Relaxed structures from a DFT study of these cases:
- Cu on Ga's site with added H near the interface of amorphous SiO2 on amorphous InGaZnO4
- Cu on Ga's site near the interface of amorphous SiO2 on amorphous InGaZnO4

They can include metastable forms and reference structures, such as a clean host or a free molecule. Learned potentials proposed many of the starting structures, and made any amorphous part.

A periodic cell (CuGa19HIn20O150Si35Zn20, net moment 1 μB), relaxed in r2SCAN:
246
Lattice="11 0 0 0 11 0 0 0 26.3236" pbc="T T T"
O 6.871 4.534 0.017
Si 9.311 10.069 0.103
O 4.741 10.286 0.092
O 7.616 9.954 0.166
O 9.746 0.546 0.424
O 6.709 1.881 0.404
O 1.55 7.467 0.526
Zn 8.828 2.143 0.63
O 4.63 3.745 0.583
Zn 0.447 5.778 0.596
Ga 6.284 0.145 0.743
O 2.163 2.488 0.741
O 2.088 10.412 0.824
In 5.406 5.792 0.945
O 9.541 6.023 1.001
O 6.636 7.472 1.171
O 9.998 9.039 1.182
In 8.635 7.571 1.912
Ga 0.947 8.723 1.906
Zn 3.014 3.867 1.989
In 1.928 0.995 2.22
O 9.056 3.216 2.206
O 1.083 4.723 2.189
O 6.101 10.768 2.509
O 4.334 5.388 2.701
Zn 4.668 9.36 2.713
O 2.754 8.447 2.831
Ga 10.711 3.6 2.863
O 10.996 7.471 3.082
O 6.035 2.824 3.175
O 0.772 10.234 3.159
O 0.467 2.002 3.328
O 3.553 10.922 3.324
O 3.17 2.531 3.46
Zn 7.895 2.468 3.525
O 8.188 8.526 3.698
Ga 5.592 4.491 3.8
Zn 3.706 6.984 3.754
O 7.053 5.614 3.929
Zn 0.842 5.902 3.903
Zn 7.443 10.273 3.893
In 5.077 1.188 4.032
Ga 2.296 9.827 4.154
O 8.597 0.801 4.27
O 5.178 8.202 4.266
O 10.399 4.529 4.488
In 10.688 0.594 4.677
In 10 8.162 4.791
O 2.463 6.124 4.937
Zn 6.867 7.382 4.899
Ga 2.616 2.211 5.199
O 6.194 10.862 5.301
O 1.806 0.56 5.41
In 8.433 4.918 5.392
O 4.82 4.565 5.47
O 7.341 3.114 5.576
O 2.723 9.006 5.708
O 10.616 9.819 5.772
O 4.313 1.879 5.948
O 8.644 6.942 5.876
Zn 5.066 9.293 5.984
O 0.249 6.984 6.091
O 10.171 1.861 6.314
O 1.926 3.561 6.292
Zn 10.938 3.651 6.287
Ga 3.213 4.983 6.298
In 7.985 1.212 6.399
Ga 1.947 7.525 6.505
Ga 5.697 3.49 6.76
O 6.245 7.903 6.949
O 9.525 4.725 7.248
In 2.089 10.498 7.261
O 3.086 6.404 7.444
Ga 10.05 6.575 7.479
O 8.228 10.45 7.491
O 6.212 1.817 7.643
O 4.296 10.139 7.593
Ga 4.593 0.955 7.702
O 6.675 4.883 7.657
Zn 10.111 9.793 7.655
O 4.081 3.937 7.932
Ga 7.563 8.774 7.891
O 1.595 8.623 8.152
O 2.843 1.278 8.283
Zn 10.465 1.676 8.329
Zn 5.61 6.549 8.332
O 9.271 8.07 8.307
O 0.4 -0.001 8.423
O 8.568 2.15 8.482
Ga 2.495 3.064 8.502
Ga 8.043 3.996 8.622
O 0.663 3.237 8.813
O 0.38 6.147 8.788
In 2.266 7.002 9.395
Ga 6.934 1.411 9.473
O 4.374 7.622 9.488
O 6.898 9.044 9.608
O 5.153 0.668 9.716
Ga 10.795 4.649 9.679
In 4.818 9.583 9.764
O 6.721 3.234 9.924
Zn 4.966 4.142 9.91
O 8.996 4.9 9.892
Zn 0.992 9.724 9.983
H 9.474 7.296 10.208
O 3.268 3.097 10.297
O 6.05 5.853 10.441
O 3.281 5.674 10.665
O 2.897 10.154 10.736
O 10.347 10.427 10.757
In 8.45 9.595 10.873
O 7.742 0.687 11.017
In 3.221 1.159 10.953
O 9.218 7.436 11.14
O 1.39 8.089 11.104
Cu 7.758 5.932 11.246
Ga 4.676 6.712 11.345
O 9.774 2.616 11.389
O 0.525 5.003 11.356
Zn 2.339 4.253 11.552
Ga 10.578 0.99 11.729
In 7.745 2.854 11.797
O 1.298 1.653 11.904
O 4.743 8.48 12.058
O 5.699 2.51 12.325
In 0.184 6.925 12.341
Zn 10.548 3.908 12.634
O 7.503 4.76 12.666
In 2.683 8.983 12.721
O 7.561 9.328 12.759
O 3.597 1.106 13.054
O 4.495 5.74 13.124
Zn 7.862 0.287 13.247
O 9.891 0.111 13.282
O 2.126 6.909 13.442
Si 5.112 1.53 13.511
O 2.386 4.191 13.494
Ga 5.73 9.195 13.533
O 5.934 0.11 13.572
O 10.129 5.598 13.628
O 10.326 8.447 13.571
O 1.316 10.202 13.737
O 8.178 2.124 13.906
In 5.879 4.238 13.92
Si 3.042 5.647 13.931
Zn 8.489 8.095 13.935
In 1.871 2.033 13.951
Si 10.765 9.948 14.048
O 10.819 2.711 14.127
O 4.032 9.248 14.499
O 6.609 7.897 14.615
O 5.107 2.504 14.778
Si 9.396 2.544 14.908
Si 9.686 5.456 15.18
O 9.003 4.027 15.471
O 3.338 5.67 15.523
O 8.592 6.658 15.485
O 6.26 5.337 15.56
O 10.206 10.019 15.586
Si 6.928 6.741 15.733
O 2.102 2.011 15.925
O 10.971 5.646 16.127
Si 4.017 9.706 16.074
O 9.619 1.539 16.15
O 5.32 10.641 16.257
O 2.695 10.508 16.525
Si 9.419 0.003 16.608
O 7.828 10.718 16.575
Si 3.52 5.115 17.037
Si 2.448 1.019 17.116
O 4.37 3.764 17.062
O 4.222 8.461 17.073
O 6.62 7.323 17.202
Si 6.437 0.194 17.267
O 6.288 1.801 17.404
O 2.021 4.887 17.636
Si 0.514 5.471 17.632
Si 4.935 2.544 17.933
Si 5.181 7.492 17.937
O 3.765 1.43 17.986
O 4.329 6.128 18.019
O 9.965 10.745 18.099
O 1.247 1.013 18.196
O 0.521 6.962 18.275
O 10.519 4.519 18.491
O 6.31 10.554 18.754
Si 10.906 0.705 19.004
O 10.022 2.035 19.286
O 5.319 3.099 19.415
O 5.609 8.093 19.388
O 2.535 8.093 19.624
Si 1.091 7.355 19.722
Si 10.293 3.545 19.764
Si 5.753 9.626 19.942
O 3.083 3.999 20.439
O 4.234 9.975 20.405
O 0.276 10.996 20.398
O 0.084 8.366 20.487
O 1.282 6.005 20.58
O 0.616 3.489 20.681
Si 4.667 3.847 20.67
O 9.074 4.082 20.711
O 5.224 5.36 20.867
Si 3.249 8.8 20.907
Si 1.732 4.552 21.099
Si 0.53 9.7 21.309
O 6.643 9.786 21.275
O 3.985 7.635 21.778
O 2.079 9.518 21.757
O 4.934 3.006 22.025
Si 4.972 6.391 22.086
Si 8.79 3.936 22.298
O 6.436 6.947 22.441
O 7.512 2.992 22.552
O 1.89 4.689 22.697
O 10.713 9.855 22.669
Si 6.662 10.349 22.813
O 5.994 0.82 22.912
O 8.85 8.021 22.859
Si 6.065 2.42 23.012
O 10.131 3.402 23.024
O 8.497 5.383 23.035
Si 7.811 6.857 23.239
O 8.236 10.579 23.159
O 4.347 5.531 23.339
Si 9.367 9.465 23.421
Si 2.894 5.033 23.902
O 5.986 9.339 23.856
O 5.744 2.898 24.53
Si 10.551 3.416 24.596
O 2.344 6.325 24.729
O 0.72 2.328 24.841
O 2.948 3.672 24.796
O 7.545 6.901 24.85
O 9.693 9.405 24.995
O 2.978 0.898 25.14
O 2.833 9.064 25.089
O 10.891 4.909 25.183
O 9.118 3.152 25.349
Si 2.232 2.345 25.446
In 8.694 5.251 25.648
Si 2.746 7.551 25.714
In 6.161 8.441 25.657
Si 3.145 10.453 25.914
Si 5.932 3.202 26.106
O 4.299 7.251 26.192

A periodic cell (CuGa19HIn20O150Si35Zn20, net moment 1 μB), relaxed in r2SCAN:
246
Lattice="11 0 0 0 11 0 0 0 26.3236" pbc="T T T"
O 6.884 4.563 0.003
Si 9.328 10.098 0.115
O 4.755 10.306 0.072
O 7.635 9.986 0.184
O 6.726 1.911 0.406
O 9.771 0.569 0.465
O 1.552 7.487 0.521
Zn 8.846 2.169 0.625
O 4.645 3.772 0.571
Zn 0.461 5.79 0.594
Ga 6.289 0.175 0.727
O 2.161 2.524 0.721
O 2.101 10.447 0.806
In 5.415 5.815 0.947
O 9.556 6.037 0.996
O 6.656 7.484 1.165
O 10.014 9.046 1.173
In 8.651 7.583 1.912
Ga 0.918 8.729 1.907
Zn 3.004 3.895 1.976
In 1.887 1.02 2.188
O 9.053 3.259 2.197
O 1.073 4.752 2.21
O 6.061 10.812 2.489
O 4.307 5.422 2.694
Zn 4.617 9.401 2.676
O 2.705 8.469 2.831
Ga 10.696 3.636 2.882
O 10.961 7.484 3.098
O 0.728 10.26 3.135
O 6.013 2.872 3.171
O 0.455 2.034 3.336
O 3.511 10.946 3.311
O 3.143 2.55 3.431
Zn 7.869 2.527 3.5
Zn 3.664 7.014 3.748
O 8.185 8.594 3.662
Ga 5.57 4.536 3.798
O 7.032 5.652 3.902
Zn 0.806 5.921 3.93
Zn 7.421 10.329 3.851
In 5.032 1.232 3.991
Ga 2.246 9.865 4.146
O 8.561 0.866 4.249
O 5.142 8.247 4.223
O 10.372 4.544 4.521
In 10.64 0.631 4.667
Zn 6.853 7.448 4.822
In 9.978 8.198 4.806
O 2.431 6.151 4.963
Ga 2.547 2.212 5.157
O 6.179 10.93 5.266
O 1.747 0.559 5.381
In 8.422 4.986 5.39
O 4.792 4.605 5.47
O 7.306 3.199 5.598
O 2.664 9.025 5.694
O 8.59 7.006 5.832
O 10.561 9.867 5.781
O 4.247 1.889 5.895
Zn 5.055 9.373 5.923
O 0.236 7.026 6.126
O 1.844 3.57 6.237
O 10.102 1.857 6.339
Ga 3.155 4.947 6.278
In 7.926 1.256 6.379
Zn 10.847 3.658 6.383
Ga 1.959 7.53 6.519
Ga 5.676 3.535 6.751
O 6.206 7.976 6.867
In 1.989 10.481 7.244
O 9.449 4.828 7.299
O 3.224 6.431 7.409
O 8.111 10.493 7.518
Ga 4.511 0.962 7.638
O 6.125 1.855 7.6
Ga 10.082 6.626 7.55
Zn 10 9.861 7.647
O 4.27 10.136 7.559
O 6.516 4.957 7.744
O 3.951 3.89 7.885
Ga 7.521 8.765 7.89
Zn 5.275 6.616 7.965
O 2.749 1.245 8.168
O 1.653 8.591 8.179
O 9.25 8.119 8.273
Zn 10.328 1.654 8.389
O 8.467 2.278 8.458
Ga 2.369 2.994 8.458
O 0.318 10.984 8.457
O 0.548 3.232 8.732
Ga 7.948 4.122 8.717
O 0.494 6.097 8.75
Ga 6.846 1.478 9.387
In 2.353 6.959 9.432
O 4.426 7.589 9.505
O 6.879 8.943 9.639
O 5.061 0.698 9.661
Ga 10.797 4.666 9.682
In 4.787 9.597 9.721
Zn 4.805 4.034 9.801
O 6.592 3.318 9.945
O 9.017 4.887 9.994
Zn 0.984 9.666 9.996
O 3.111 3.009 10.245
H 6.702 7.322 10.354
O 3.599 5.514 10.601
O 2.885 10.133 10.725
O 7.699 0.654 10.796
O 6.512 6.476 10.826
In 8.454 9.582 10.897
O 10.386 10.349 10.866
In 3.222 1.123 11.031
O 1.471 8.009 11.096
O 0.591 4.974 11.34
O 9.766 2.481 11.446
Ga 4.784 6.712 11.456
Zn 2.397 4.253 11.553
O 9.178 7.493 11.598
Cu 8.18 5.899 11.668
In 7.715 2.603 11.814
Ga 10.616 0.894 11.861
O 1.313 1.61 11.984
O 4.734 8.511 12.077
O 5.663 2.361 12.307
In 0.183 6.938 12.349
Zn 10.554 3.841 12.592
O 7.543 4.488 12.664
In 2.717 8.96 12.764
O 7.577 9.474 12.799
O 3.594 1.011 13.126
O 4.578 5.709 13.14
O 9.946 0.024 13.426
O 2.199 6.857 13.404
O 2.474 4.154 13.486
Zn 8.56 7.936 13.525
Si 5.108 1.468 13.557
O 10.162 5.521 13.604
Ga 5.771 9.175 13.55
O 5.944 0.082 13.737
Zn 7.928 0.168 13.731
O 10.459 8.365 13.796
O 1.389 10.175 13.793
Si 3.112 5.614 13.934
In 1.898 2.018 14.01
O 8.212 2.049 14.032
In 5.965 4.178 13.974
O 10.85 2.693 14.138
Si 10.859 9.881 14.192
O 6.7 7.751 14.394
O 4.091 9.176 14.554
O 5.1 2.495 14.784
Si 9.459 2.537 14.973
Si 9.748 5.447 15.178
O 9.068 4.022 15.513
O 3.407 5.651 15.521
O 8.668 6.64 15.466
O 6.339 5.321 15.581
Si 7.017 6.739 15.642
O 10.392 10.052 15.75
O 2.107 2.029 15.988
O 0.06 5.639 16.096
Si 4.05 9.678 16.112
O 9.728 1.564 16.235
O 5.376 10.575 16.322
O 2.739 10.521 16.514
O 7.902 10.768 16.491
Si 9.504 0.025 16.679
Si 3.597 5.114 17.042
O 6.641 7.446 17.045
O 4.398 3.733 17.07
O 4.191 8.453 17.145
Si 2.466 1.006 17.15
Si 6.516 0.179 17.266
O 6.312 1.78 17.407
Si 0.579 5.505 17.613
O 2.096 4.948 17.657
Si 4.962 2.521 17.95
Si 5.259 7.502 17.894
O 3.784 1.415 18.024
O 4.472 6.101 17.994
O 1.26 0.941 18.227
O 9.912 10.778 18.214
O 0.557 7.001 18.251
O 10.582 4.557 18.479
O 6.476 10.539 18.756
Si 10.916 0.729 19.065
O 10.07 2.088 19.302
O 5.743 8.074 19.344
O 5.353 3.089 19.424
O 2.592 8.105 19.59
Si 1.137 7.396 19.694
Si 10.343 3.6 19.761
Si 5.866 9.602 19.915
O 4.334 9.959 20.33
O 3.132 4.058 20.432
O 0.282 0.062 20.482
O 0.151 8.427 20.46
O 1.311 6.052 20.567
O 0.665 3.535 20.68
Si 4.709 3.86 20.671
O 9.122 4.145 20.704
O 5.302 5.358 20.878
Si 3.323 8.817 20.856
Si 1.775 4.605 21.088
Si 0.603 9.733 21.323
O 6.713 9.77 21.273
O 4.044 7.648 21.737
O 2.172 9.568 21.706
O 4.948 3.011 22.028
Si 5.024 6.408 22.076
Si 8.821 3.978 22.284
O 6.48 6.979 22.443
O 7.533 3.045 22.526
O 1.926 4.741 22.686
O 10.825 9.814 22.715
Si 6.747 10.371 22.794
O 6.072 0.84 22.882
O 8.902 8.045 22.867
Si 6.103 2.44 22.997
O 10.153 3.425 23.013
O 8.536 5.415 23.045
O 8.33 10.613 23.106
Si 7.853 6.891 23.244
O 4.384 5.565 23.335
Si 9.436 9.486 23.42
Si 2.93 5.066 23.894
O 6.083 9.38 23.862
O 5.778 2.905 24.52
Si 10.572 3.434 24.584
O 2.375 6.347 24.733
O 0.743 2.346 24.816
O 2.974 3.697 24.778
O 7.581 6.933 24.853
O 9.711 9.452 25.003
O 3.002 0.928 25.126
O 2.842 9.088 25.082
O 10.913 4.923 25.181
O 9.139 3.166 25.34
Si 2.252 2.373 25.426
In 8.713 5.268 25.639
Si 2.759 7.578 25.718
In 6.191 8.462 25.657
Si 3.157 10.481 25.898
Si 5.949 3.229 26.095
O 4.311 7.289 26.207

A periodic cell (CuGa19HIn20O150Si35Zn20, charge +1), relaxed in r2SCAN:
246
Lattice="11 0 0 0 11 0 0 0 26.3236" pbc="T T T"
O 6.884 4.56 0.011
Si 9.329 10.104 0.121
O 4.743 10.3 0.1
O 7.636 9.985 0.196
O 6.727 1.912 0.423
O 9.773 0.569 0.501
O 1.557 7.483 0.525
Zn 8.853 2.175 0.612
O 4.644 3.769 0.579
Zn 0.455 5.793 0.593
Ga 6.287 0.174 0.731
O 2.151 2.525 0.728
O 2.085 10.431 0.817
In 5.41 5.816 0.934
O 9.55 6.038 1.001
O 6.64 7.495 1.172
O 10.016 9.044 1.175
In 8.636 7.591 1.898
Ga 0.924 8.741 1.892
Zn 3.018 3.892 1.968
In 1.882 1.02 2.187
O 9.083 3.259 2.195
O 1.082 4.758 2.221
O 6.059 10.822 2.501
O 4.323 5.431 2.701
Zn 4.614 9.408 2.664
O 2.717 8.474 2.835
Ga 10.715 3.641 2.896
O 10.985 7.492 3.101
O 0.725 10.264 3.149
O 6.03 2.882 3.195
O 3.506 10.956 3.321
O 0.49 2.054 3.381
O 3.162 2.562 3.437
Zn 7.88 2.519 3.462
Zn 3.68 7.021 3.746
O 8.188 8.587 3.672
Ga 5.582 4.55 3.804
Zn 7.428 10.33 3.842
O 7.045 5.664 3.928
Zn 0.831 5.931 3.915
In 5.032 1.241 3.994
Ga 2.249 9.861 4.144
O 8.563 0.874 4.242
O 5.148 8.267 4.238
O 10.389 4.547 4.549
In 10.637 0.633 4.67
Zn 6.864 7.456 4.829
In 9.992 8.198 4.795
O 2.444 6.159 4.976
Ga 2.53 2.21 5.143
O 6.205 10.95 5.28
O 1.73 0.562 5.404
In 8.439 4.986 5.395
O 4.806 4.612 5.481
O 7.313 3.218 5.639
O 2.652 9.038 5.706
O 10.501 9.88 5.792
O 4.223 1.87 5.899
O 8.622 6.999 5.863
Zn 5.071 9.389 5.921
O 0.246 7.044 6.139
O 1.851 3.562 6.27
Ga 3.165 4.949 6.278
In 7.908 1.249 6.362
O 10.083 1.859 6.353
Zn 10.841 3.656 6.397
Ga 1.97 7.532 6.521
Ga 5.698 3.56 6.763
O 6.222 7.993 6.878
In 1.984 10.487 7.252
O 9.434 4.838 7.363
O 3.233 6.434 7.423
Ga 10.064 6.657 7.536
Ga 4.504 0.969 7.621
O 6.117 1.869 7.603
O 4.281 10.138 7.563
O 8.078 10.537 7.603
Zn 9.975 9.889 7.654
O 6.507 4.977 7.794
O 3.959 3.89 7.881
Ga 7.52 8.782 7.916
Zn 5.283 6.627 7.953
O 2.751 1.237 8.214
O 1.678 8.597 8.201
O 9.247 8.143 8.298
Zn 10.318 1.661 8.392
Ga 2.36 3.002 8.421
O 8.468 2.305 8.491
O 0.309 10.988 8.475
O 0.538 3.245 8.729
Ga 7.955 4.14 8.735
O 0.48 6.129 8.761
Ga 6.843 1.487 9.365
In 2.369 6.953 9.433
O 4.469 7.572 9.531
O 5.066 0.697 9.671
Ga 10.808 4.687 9.674
O 6.881 8.921 9.68
In 4.781 9.599 9.711
Zn 4.804 4.027 9.774
O 6.594 3.325 9.965
Zn 0.966 9.631 9.974
O 9.018 4.902 10.066
O 3.103 3.02 10.225
H 6.771 7.405 10.454
O 3.625 5.514 10.607
O 2.87 10.111 10.709
O 7.678 0.668 10.795
O 6.577 6.556 10.944
In 8.423 9.652 10.902
O 10.381 10.317 10.884
In 3.175 1.112 10.951
O 1.474 7.992 11.102
O 0.617 4.967 11.333
O 9.78 2.471 11.431
Ga 4.783 6.724 11.471
Zn 2.431 4.246 11.555
O 9.142 7.425 11.597
Cu 8.203 5.887 11.674
In 7.739 2.584 11.799
Ga 10.62 0.88 11.856
O 1.309 1.606 11.975
O 4.731 8.52 12.079
O 5.707 2.424 12.38
In 0.238 6.899 12.371
Zn 10.63 3.802 12.574
O 7.51 4.522 12.574
In 2.719 8.987 12.755
O 7.597 9.471 12.82
O 3.608 0.991 13.044
O 4.574 5.704 13.14
O 9.928 0.035 13.425
O 2.204 6.859 13.422
O 2.473 4.152 13.486
Si 5.092 1.451 13.553
O 10.141 5.502 13.57
Zn 8.553 7.936 13.556
Ga 5.765 9.172 13.554
O 5.955 0.082 13.716
O 10.454 8.372 13.724
Zn 7.925 0.174 13.799
O 1.375 10.192 13.781
In 5.898 4.128 13.941
Si 3.111 5.609 13.946
In 1.925 1.981 14.002
O 8.216 2.086 14.005
O 10.87 2.684 14.129
Si 10.846 9.884 14.173
O 6.675 7.724 14.373
O 4.083 9.187 14.543
O 5.011 2.456 14.794
Si 9.476 2.54 14.959
Si 9.754 5.444 15.161
O 8.666 6.644 15.412
O 9.085 4.02 15.505
O 6.388 5.258 15.514
O 3.425 5.64 15.525
Si 7.009 6.702 15.611
O 10.363 10.015 15.726
O 2.096 2.002 15.977
O 0.06 5.656 16.075
Si 4.048 9.669 16.112
O 9.732 1.544 16.2
O 5.375 10.568 16.306
O 7.891 10.775 16.445
O 2.735 10.503 16.516
Si 9.497 0.012 16.662
O 6.632 7.376 17.022
O 4.396 3.725 17.072
Si 3.586 5.099 17.052
O 4.207 8.433 17.123
Si 2.459 0.99 17.152
Si 6.511 0.176 17.255
O 6.304 1.774 17.399
O 2.079 4.931 17.64
Si 0.566 5.504 17.605
Si 5.261 7.479 17.89
O 3.777 1.405 18.019
Si 4.955 2.511 17.956
O 4.457 6.088 18.001
O 1.247 0.927 18.217
O 0.554 6.997 18.241
O 9.898 10.774 18.195
O 10.563 4.555 18.458
O 6.493 10.523 18.736
Si 10.9 0.725 19.057
O 10.058 2.088 19.279
O 5.765 8.063 19.323
O 5.348 3.078 19.428
O 2.59 8.097 19.575
Si 10.332 3.599 19.748
Si 1.134 7.39 19.688
Si 5.875 9.592 19.902
O 4.338 9.947 20.295
O 3.13 4.054 20.427
O 0.257 0.056 20.473
O 0.149 8.422 20.451
O 1.307 6.045 20.557
O 0.66 3.531 20.657
Si 4.706 3.857 20.674
O 9.117 4.144 20.698
Si 3.322 8.816 20.837
O 5.3 5.357 20.874
Si 1.769 4.598 21.081
Si 0.599 9.73 21.314
O 6.71 9.766 21.266
O 4.045 7.652 21.722
O 2.173 9.578 21.681
O 4.945 3.015 22.035
Si 5.02 6.409 22.071
Si 8.82 3.981 22.281
O 6.473 6.979 22.448
O 7.531 3.05 22.528
O 1.916 4.728 22.681
O 10.83 9.806 22.712
Si 6.749 10.374 22.787
O 6.072 0.842 22.871
O 8.898 8.048 22.878
Si 6.103 2.44 22.998
O 10.155 3.432 23.008
O 8.535 5.417 23.045
O 8.332 10.615 23.094
Si 7.848 6.892 23.245
O 4.371 5.567 23.327
Si 9.437 9.492 23.418
Si 2.92 5.061 23.887
O 6.084 9.39 23.864
O 5.779 2.895 24.527
Si 10.569 3.435 24.578
O 2.364 6.344 24.728
O 0.736 2.344 24.821
O 2.967 3.697 24.782
O 7.574 6.931 24.857
O 9.713 9.475 25.003
O 2.994 0.924 25.146
O 2.837 9.086 25.086
O 10.908 4.921 25.188
O 9.132 3.166 25.329
Si 2.245 2.373 25.43
In 8.712 5.269 25.636
Si 2.755 7.572 25.711
In 6.188 8.463 25.65
Si 3.148 10.474 25.909
Si 5.95 3.225 26.099
O 4.31 7.284 26.195

A periodic cell (CuGa19HIn20O150Si35Zn20, charge +1), relaxed in r2SCAN:
246
Lattice="11 0 0 0 11 0 0 0 26.3236" pbc="T T T"
Si 9.321 10.106 0.105
O 4.736 10.301 0.109
O 7.628 9.986 0.18
O 6.726 1.913 0.416
O 9.763 0.573 0.468
O 1.556 7.489 0.515
Zn 8.845 2.176 0.618
O 4.644 3.77 0.575
Zn 0.458 5.801 0.576
Ga 6.286 0.176 0.725
O 2.161 2.532 0.731
O 2.072 10.437 0.816
In 5.413 5.816 0.918
O 9.554 6.043 0.994
O 6.65 7.49 1.163
O 10.011 9.057 1.169
In 8.645 7.592 1.902
Ga 0.924 8.761 1.876
Zn 3.019 3.902 1.972
In 1.892 1.035 2.191
O 9.065 3.27 2.193
O 1.078 4.768 2.206
O 6.072 10.828 2.496
Zn 4.626 9.419 2.65
O 4.323 5.439 2.684
O 2.718 8.489 2.814
Ga 10.704 3.655 2.877
O 10.974 7.517 3.089
O 6.021 2.89 3.178
O 0.733 10.278 3.153
O 0.478 2.065 3.347
O 3.517 10.97 3.311
Zn 7.875 2.531 3.476
O 3.165 2.577 3.452
Zn 3.681 7.032 3.721
O 8.18 8.576 3.683
Ga 5.579 4.559 3.79
Zn 7.433 10.329 3.841
O 7.041 5.675 3.939
Zn 0.825 5.951 3.886
In 5.042 1.248 3.999
Ga 2.266 9.866 4.126
O 8.573 0.872 4.235
O 5.143 8.274 4.223
O 10.378 4.575 4.525
In 10.659 0.647 4.653
Zn 6.851 7.46 4.844
In 9.99 8.217 4.794
O 2.436 6.183 4.942
Ga 2.566 2.243 5.171
O 6.199 10.943 5.27
O 1.757 0.598 5.411
In 8.42 4.981 5.41
O 4.797 4.622 5.462
O 7.319 3.198 5.59
O 2.658 9.061 5.694
O 10.466 9.91 5.79
O 4.265 1.916 5.933
O 8.636 6.992 5.885
Zn 5.054 9.39 5.914
O 0.238 7.061 6.125
In 7.948 1.257 6.342
O 10.131 1.902 6.312
O 1.878 3.6 6.279
Zn 10.874 3.7 6.333
Ga 3.169 4.999 6.26
Ga 1.958 7.558 6.494
Ga 5.669 3.519 6.724
O 6.222 7.991 6.863
In 2.029 10.531 7.252
O 9.458 4.822 7.361
O 3.199 6.466 7.403
Ga 10.016 6.687 7.506
O 6.171 1.853 7.59
O 4.266 10.152 7.554
O 8.075 10.584 7.626
Ga 4.552 0.971 7.677
O 6.543 4.934 7.72
Zn 9.987 9.923 7.67
O 4.011 3.95 7.91
Ga 7.501 8.815 7.909
Zn 5.316 6.61 7.99
O 1.635 8.648 8.171
O 2.795 1.289 8.271
Zn 10.408 1.715 8.336
O 9.232 8.188 8.291
O 8.547 2.277 8.449
O 0.346 0.03 8.453
Ga 2.436 3.072 8.478
Ga 7.936 4.077 8.686
O 0.608 3.286 8.78
O 0.396 6.2 8.763
Ga 6.949 1.381 9.327
In 2.272 7.038 9.404
O 4.434 7.553 9.5
Ga 10.802 4.725 9.65
O 6.861 8.979 9.639
O 5.122 0.67 9.653
In 4.807 9.565 9.722
Zn 4.927 4.082 9.782
O 6.694 3.189 9.934
O 8.967 4.994 9.977
Zn 0.974 9.694 9.974
O 3.23 3.091 10.275
O 5.958 5.627 10.656
O 3.187 5.704 10.696
O 2.906 10.127 10.696
O 7.723 0.616 10.827
O 10.353 10.338 10.822
In 3.212 1.136 10.899
In 8.427 9.565 10.864
O 1.417 8.095 11.141
O 0.501 4.974 11.345
O 9.774 2.505 11.419
H 6.41 5.09 11.355
Ga 4.617 6.68 11.367
Zn 2.331 4.226 11.562
Cu 8.45 5.795 11.59
O 9.176 7.423 11.608
Ga 10.599 0.892 11.794
In 7.738 2.545 11.791
O 1.306 1.606 11.912
O 4.746 8.445 12.049
O 5.711 2.442 12.402
In 0.277 6.905 12.407
O 7.494 4.546 12.477
Zn 10.617 3.798 12.617
In 2.717 9.001 12.732
O 7.608 9.408 12.803
O 3.61 0.98 13.006
O 4.512 5.628 13.124
O 9.922 0.024 13.37
Si 5.087 1.42 13.542
O 2.371 4.133 13.5
O 2.189 6.864 13.46
Ga 5.765 9.117 13.517
O 5.957 0.045 13.644
O 10.135 5.508 13.595
Zn 8.575 7.912 13.591
Zn 7.927 0.146 13.708
O 10.463 8.379 13.746
O 1.376 10.231 13.772
In 5.865 4.102 13.92
Si 3.066 5.573 13.946
In 1.894 1.918 13.966
O 8.194 2.051 13.998
O 10.843 2.635 14.128
Si 10.847 9.903 14.156
O 6.67 7.691 14.373
O 4.083 9.181 14.505
O 5.011 2.407 14.796
Si 9.446 2.514 14.958
Si 9.744 5.424 15.178
O 8.659 6.628 15.429
O 9.062 4 15.489
O 6.399 5.214 15.48
O 3.398 5.603 15.526
Si 7 6.667 15.606
O 10.361 10.048 15.705
O 2.098 1.969 15.94
O 0.048 5.622 16.092
Si 4.047 9.651 16.081
O 9.69 1.545 16.22
O 5.371 10.556 16.272
O 2.732 10.475 16.496
O 7.881 10.74 16.455
Si 9.48 0.005 16.664
O 6.612 7.312 17.024
Si 2.453 0.966 17.124
O 4.395 3.707 17.065
Si 3.561 5.069 17.052
O 4.21 8.408 17.083
Si 6.498 0.154 17.242
O 6.296 1.753 17.39
Si 0.555 5.473 17.619
O 2.061 4.884 17.651
Si 4.946 2.487 17.946
Si 5.237 7.45 17.881
O 3.767 1.381 17.997
O 4.418 6.07 18.001
O 1.237 0.911 18.185
O 0.549 6.971 18.242
O 9.894 10.752 18.192
O 10.545 4.532 18.471
O 6.46 10.503 18.722
Si 10.904 0.702 19.046
O 10.06 2.061 19.285
O 5.739 8.047 19.309
O 5.332 3.05 19.422
O 2.58 8.08 19.571
Si 1.125 7.37 19.688
Si 10.324 3.572 19.758
Si 5.853 9.575 19.892
O 4.32 9.931 20.295
O 3.121 4.035 20.426
O 0.28 0.033 20.455
O 0.139 8.401 20.45
O 1.301 6.026 20.557
O 0.652 3.512 20.667
Si 4.698 3.835 20.668
O 9.105 4.113 20.703
Si 3.312 8.793 20.837
O 5.296 5.334 20.863
Si 1.764 4.58 21.083
Si 0.595 9.709 21.309
O 6.695 9.749 21.253
O 4.043 7.628 21.712
O 2.164 9.543 21.691
O 4.939 2.998 22.029
Si 5.02 6.388 22.06
Si 8.813 3.959 22.288
O 6.474 6.961 22.43
O 7.525 3.029 22.538
O 1.915 4.719 22.681
O 10.816 9.803 22.7
Si 6.734 10.355 22.775
O 6.058 0.824 22.865
O 8.896 8.031 22.864
Si 6.092 2.422 22.997
O 10.151 3.415 23.012
O 8.53 5.401 23.043
O 8.316 10.596 23.083
Si 7.846 6.877 23.234
O 4.375 5.552 23.321
Si 9.427 9.478 23.407
Si 2.921 5.059 23.884
O 6.068 9.371 23.851
O 5.763 2.877 24.524
Si 10.569 3.433 24.582
O 2.369 6.348 24.718
O 0.738 2.346 24.829
O 2.968 3.699 24.784
O 7.57 6.925 24.845
O 9.701 9.46 24.992
O 2.995 0.927 25.149
O 2.835 9.092 25.083
O 10.909 4.925 25.176
O 9.135 3.17 25.337
Si 2.248 2.377 25.433
In 8.711 5.271 25.633
In 6.192 8.459 25.644
Si 2.756 7.575 25.703
Si 3.143 10.476 25.911
Si 5.945 3.222 26.091
O 4.311 7.288 26.188
O 6.88 4.559 26.313
